- CuAuH2S2 (P2/c, monoclinic): HSE06 calculated least direct gap 2.95 eV
- Na3NbS4 (I-42m): r2SCAN density 2.14 g/cm³, energy above competing phases 44 meV/atom, cohesive energy 3.96 eV/atom
- GeSi2O6 (P2_1/c, monoclinic): HSE06 calculated band gap 6.5 eV
- TlNbOI4 (C2): r2SCAN+rVV10 lowest optical vibration at Γ 28 cm⁻¹, highest vibration at Γ, with the longitudinal shift 734 cm⁻¹
- Zr4InC2S (P-6m2, hexagonal): r2SCAN density 6.56 g/cm³, energy above competing phases -4 meV/atom, cohesive energy 6.61 eV/atom, states at Fermi level 0.21 per eV per atom
- YGaGe (I4_1md, tetragonal): r2SCAN share of sunlight that a flat surface absorbs 43 %, plasmonic quality −ε1/ε2 at 800 nm 0.00, reflectance at 800 nm 57 %, transmittance of daylight through a film 10 nm thick 25 %, contrast of the reflectance between polarisations at 800 nm 3 points
- NaTbSi2O6 (P-1, triclinic): r2SCAN volume 14 Å³ per atom
- TaNbTc2 (Fm-3m, cubic): r2SCAN phonon-limited resistivity at 300 K along the best direction in r2SCAN 4.44 μΩ cm, ratio of the highest to the lowest resistivity by direction in r2SCAN 1, phonon-limited resistivity at 77 K by Ziman's formula in r2SCAN 0.50 μΩ cm, rise of the phonon-limited resistivity with temperature at 300 K in r2SCAN 0.38 % per K, Drude lifetime of the electrons at 300 K 34.3 fs, plasma energy in r2SCAN 5.67 eV